Computed values

3C-SiC (F-43m), C on Si's site next to interstitial H, 3C polytype, charge 0, spin 1/2, about C3v symmetry, nucleus: C with 1 H at 1.09 Å and 3 Si at 1.85 Å, 2.74 Å from the atom with the most spin / r2SCAN on HSE06 geometries / Voronoi atomic spin population ρ: 0.038 electrons